Simulation summary

La2IrIn8 (space group P4/mmm)
functional: r²SCAN
number of electrons in occupied 5d states per La atom: 2.5
mean energy of the filled lanthanum 5d states measured from the Fermi level: -2.25 eV
number of electrons in occupied 4f states per La atom: 0.1
mean energy of the filled lanthanum 4f states measured from the Fermi level: -1.21 eV
number of electrons in occupied 5d states per Ir atom: 8.1
mean energy of the filled iridium 5d states measured from the Fermi level: -2.55 eV

La2Pd5P2 (space group P4/mmm)
functional: r²SCAN
number of electrons in occupied 3p states per P atom: 3.6
mean energy of the filled phosphorus 3p states measured from the Fermi level: -4.69 eV

NaSn2SbCl8 (space group P2/m)
functional: r2SCAN+rVV10
number of electrons in occupied 5s states per Sn atom: 1.9
tin 5s band centre (filled states only, valence band top at zero): -5.11 eV
number of electrons in occupied 5p states per Sn atom: 1.3
number of electrons in occupied 5s states per Sb atom: 2.0
antimony 5s band centre (filled states only, valence band top at zero): -7.98 eV
number of electrons in occupied 5p states per Sb atom: 1.9

BaCuSn2 (space group Cmmm)
functional: r²SCAN
number of electrons in occupied 5p states per Sn atom: 3.2
mean energy of the filled tin 5p states measured from the Fermi level: -2.25 eV

Hf2TaBi (space group P4/mmm)
functional: r²SCAN
number of electrons in occupied 6p states per Bi atom: 3.5
mean energy of the filled bismuth 6p states measured from the Fermi level: -3.82 eV

CaZn2GaSi (space group I-4m2)
functional: r²SCAN
number of electrons in occupied 3d states per Zn atom: 9.9
mean energy of the filled zinc 3d states measured from the Fermi level: -7.75 eV
number of electrons in occupied 4s states per Ga atom: 1.5
mean energy of the filled gallium 4s states measured from the Fermi level: -6.38 eV
number of electrons in occupied 4p states per Ga atom: 2.8
mean energy of the filled gallium 4p states measured from the Fermi level: -3.59 eV

pyrochlore Bi2Zr2O7
functional: r²SCAN
number of electrons in occupied 2p states per O atom: 5.0
oxygen 2p band centre (filled states only, valence band top at zero): -1.97 eV

Sc2Ru3Ga3 (space group Pmmm)
functional: r²SCAN
number of electrons in occupied 3d states per Sc atom: 1.9
mean energy of the filled scandium 3d states measured from the Fermi level: -2.42 eV
number of electrons in occupied 4d states per Ru atom: 7.5
mean energy of the filled ruthenium 4d states measured from the Fermi level: -2.12 eV
number of electrons in occupied 4s states per Ga atom: 1.1
mean energy of the filled gallium 4s states measured from the Fermi level: -7.07 eV

RbBePaSe4 (space group P2_1/m)
functional: r2SCAN+rVV10
number of electrons in occupied 4p states per Rb atom: 6.0
rubidium 4p band centre (filled states only, valence band top at zero): -10.95 eV
number of electrons in occupied 6d states per Pa atom: 2.7
number of electrons in occupied 5f states per Pa atom: 1.6
protactinium 5f band centre (filled states only, valence band top at zero): -1.67 eV
number of electrons in occupied 4p states per Se atom: 4.4

Sr2IrCuIn4 (space group Amm2)
functional: r²SCAN
number of electrons in occupied 5d states per Ir atom: 8.3
mean energy of the filled iridium 5d states measured from the Fermi level: -2.13 eV
number of electrons in occupied 3d states per Cu atom: 9.7
mean energy of the filled copper 3d states measured from the Fermi level: -3.21 eV
number of electrons in occupied 5s states per In atom: 1.3
mean energy of the filled indium 5s states measured from the Fermi level: -5.61 eV

Rb2CeNb2O7 (space group Cmcm)
functional: r2SCAN+U
number of electrons in occupied 4d states per Nb atom: 2.7
mean energy of the filled niobium 4d states measured from the Fermi level: -6.44 eV
number of electrons in occupied 2p states per O atom: 4.9
mean energy of the filled oxygen 2p states measured from the Fermi level: -5.70 eV

Hf4Nb2Ga3C3 (space group C2/c)
functional: r²SCAN
number of electrons in occupied 4p states per Ga atom: 2.2
mean energy of the filled gallium 4p states measured from the Fermi level: -2.56 eV
number of electrons in occupied 2p states per C atom: 3.2
mean energy of the filled carbon 2p states measured from the Fermi level: -3.95 eV

C16H12FNO3 (space group P-1)
functional: r2SCAN+rVV10
number of electrons in occupied 2p states per C atom: 2.7
carbon 2p band centre (filled states only, valence band top at zero): -5.13 eV
number of electrons in occupied 1s states per H atom: 0.6
hydrogen 1s band centre (filled states only, valence band top at zero): -6.11 eV
number of electrons in occupied 2p states per O atom: 4.6
oxygen 2p band centre (filled states only, valence band top at zero): -3.94 eV

NiAl2Cl8 (space group C2/c)
functional: r2SCAN+U+rVV10
number of electrons in occupied 3d states per Ni atom: 8.3
nickel 3d band centre (filled states only, valence band top at zero): -3.08 eV
number of electrons in occupied 3p states per Al atom: 1.5
number of electrons in occupied 3p states per Cl atom: 5.5
chlorine 3p band centre (filled states only, valence band top at zero): -1.73 eV

Ra2AmReO6 (space group Fm-3m)
functional: r²SCAN
number of electrons in occupied 6d states per Am atom: 1.4
mean energy of the filled americium 6d states measured from the Fermi level: -4.94 eV
number of electrons in occupied 5f states per Am atom: 6.3
mean energy of the filled americium 5f states measured from the Fermi level: -1.14 eV
number of electrons in occupied 5d states per Re atom: 4.3
mean energy of the filled rhenium 5d states measured from the Fermi level: -4.84 eV

KRaBiO4 (space group I4mm)
functional: r²SCAN
number of electrons in occupied 3p states per K atom: 6.0
potassium 3p band centre (filled states only, valence band top at zero): -11.81 eV
number of electrons in occupied 6s states per Bi atom: 1.0
bismuth 6s band centre (filled states only, valence band top at zero): -8.38 eV
number of electrons in occupied 6p states per Bi atom: 1.1
bismuth 6p band centre (filled states only, valence band top at zero): -3.48 eV

Mg2Rh2Ga3 (space group C2/m)
functional: r²SCAN
number of electrons in occupied 4d states per Rh atom: 8.6
mean energy of the filled rhodium 4d states measured from the Fermi level: -2.58 eV
number of electrons in occupied 4s states per Ga atom: 1.2
mean energy of the filled gallium 4s states measured from the Fermi level: -6.61 eV
number of electrons in occupied 4p states per Ga atom: 2.4
mean energy of the filled gallium 4p states measured from the Fermi level: -3.41 eV

La2CoNi3 (space group R-3m)
functional: r²SCAN
number of electrons in occupied 5d states per La atom: 2.6
mean energy of the filled lanthanum 5d states measured from the Fermi level: -2.71 eV
number of electrons in occupied 4f states per La atom: 0.3
mean energy of the filled lanthanum 4f states measured from the Fermi level: -1.82 eV
number of electrons in occupied 3d states per Ni atom: 8.8
mean energy of the filled nickel 3d states measured from the Fermi level: -1.97 eV

BaTa2Nb2O6 (space group P4/mmm)
functional: r²SCAN
number of electrons in occupied 2p states per O atom: 4.9
mean energy of the filled oxygen 2p states measured from the Fermi level: -6.27 eV

U3O8 (space group Ama2)
functional: r2SCAN+U
number of electrons in occupied 6d states per U atom: 1.5
uranium 6d band centre (filled states only, valence band top at zero): -4.11 eV
number of electrons in occupied 5f states per U atom: 2.4
uranium 5f band centre (filled states only, valence band top at zero): -2.13 eV
number of electrons in occupied 2p states per O atom: 4.5
oxygen 2p band centre (filled states only, valence band top at zero): -3.06 eV

NdCoGe2 (space group Cmcm)
functional: r²SCAN
number of electrons in occupied 5d states per Nd atom: 2.3
mean energy of the filled neodymium 5d states measured from the Fermi level: -2.64 eV
number of electrons in occupied 3d states per Co atom: 8.0
mean energy of the filled cobalt 3d states measured from the Fermi level: -1.59 eV
number of electrons in occupied 4s states per Ge atom: 1.4
mean energy of the filled germanium 4s states measured from the Fermi level: -8.91 eV

CrRuRh4 (space group C2/m)
functional: r²SCAN
number of electrons in occupied 3d states per Cr atom: 4.9
mean energy of the filled chromium 3d states measured from the Fermi level: -2.29 eV
number of electrons in occupied 4d states per Ru atom: 7.2
mean energy of the filled ruthenium 4d states measured from the Fermi level: -3.00 eV
number of electrons in occupied 4d states per Rh atom: 8.2
mean energy of the filled rhodium 4d states measured from the Fermi level: -3.08 eV

La2Ag3In (space group Fmmm)
functional: r²SCAN
number of electrons in occupied 5d states per La atom: 2.3
mean energy of the filled lanthanum 5d states measured from the Fermi level: -1.95 eV
number of electrons in occupied 4f states per La atom: 0.2
mean energy of the filled lanthanum 4f states measured from the Fermi level: -1.44 eV
number of electrons in occupied 4d states per Ag atom: 9.8
mean energy of the filled silver 4d states measured from the Fermi level: -4.93 eV

La2AlGe (space group Amm2)
functional: r²SCAN
number of electrons in occupied 5d states per La atom: 2.1
mean energy of the filled lanthanum 5d states measured from the Fermi level: -1.53 eV
number of electrons in occupied 4f states per La atom: 0.1
mean energy of the filled lanthanum 4f states measured from the Fermi level: -1.27 eV
number of electrons in occupied 3p states per Al atom: 2.0
mean energy of the filled aluminum 3p states measured from the Fermi level: -1.82 eV